r2SCAN+rVV10 gives trigonal ReHfS2Se2 (space group P3m1, No. 156) ((0001) plane strained biaxially by +3%) an electronic DOS in a window of about ±0.2 eV centered on the Fermi energy of 0.461 states/eV per atom.

revPBE predicts that monoclinic Sn4AuIn4Cu (space group C2, No. 5) has an electronic DOS in a window of about ±0.2 eV centered on the Fermi energy of 0.403 states/eV per atom.

WC gives B2 cobalt aluminide (ε_[001] = +2.25%, uniaxial) an electronic DOS in a window of about ±0.2 eV centered on the Fermi energy of 0.425 states/eV per atom.

PBEsol gives rhombohedral ordered Hf0.2Zr0.4Ti0.4N (space group R-3m, No. 166) an electronic DOS in a window of about ±0.2 eV centered on the Fermi energy of 0.375 states/eV per atom.

PBEsol gives tetragonal ordered Ni3Ge0.5Si0.5 (space group P4/mmm, No. 123) (remark: doubtful) an electronic DOS in a window of about ±0.2 eV centered on the Fermi energy of 0.464 states/eV per atom.

PBEsol gives rhombohedral CoRuSi4 (space group R-3m, No. 166) (under 10 GPa) (remark: doubtful: the average over energy may be far from the value at the Fermi level itself, and can even change the other way) an electronic DOS in a window of about ±0.2 eV centered on the Fermi energy of 0.335 states/eV per atom.

r2SCAN+rVV10 gives Pt2AgCu3 (space group Pm) an electronic DOS in a window of about ±0.2 eV centered on the Fermi energy of 0.341 states/eV per atom.

PBEsol predicts that rhombohedral Al3Ni2Co2 (space group R-3m, No. 166) has an electronic DOS in a window of about ±0.2 eV centered on the Fermi energy of 1.033 states/eV per atom, a DOS spin polarization near EF of -46.77 % and a largest local spin magnetic moment μ_spin of 1.357 Bohr magnetons.